First-principles data

MACE-MPA-0 (machine-learned potential) run on CuHg₂ScTe₄ [Cm, no. 8] finished: formation energy per atom = -0.40 eV/atom
DFT-r2SCAN run on Be₂BiSb₃Si₂ [C2, no. 5] finished: formation energy per atom = 0.10 eV/atom
DFT-r2SCAN run on Cu2GaAlO4 [P-6m2] finished: formation energy per atom = -1.89 eV/atom
DFT-PBEsol run on GeRu₂Si₇W₂ [P4mm, no. 99] finished: formation energy per atom = -0.34 eV/atom